First-principles data

[HSE06] cubic boron arsenide, V_As center, net magnetization 1 μB (q = 0), 0 μB (q = -1) (remark: the same atoms are lower as another defect; the spin is unsure; may be a broken-symmetry spin state; such barriers missed their lab check, and real ones can be far lower): classical barrier to electron trapping by the defect in charge state 0, from configuration-coordinate curves = 2.14 eV, non-radiative electron-capture barrier by Marcus theory, starting from charge state 0 = 1.76 eV
[ωB97M-V//ωB97X-D3(BJ)] gaseous CoCp(CO)(NCMe), name: (acetonitrile)(carbonyl)(cyclopentadienyl)cobalt (remark: not checked against measurements; spin-contaminated): vertical detachment energy (VDE) of the anion as a loosely bound fragment complex = 1.77 eV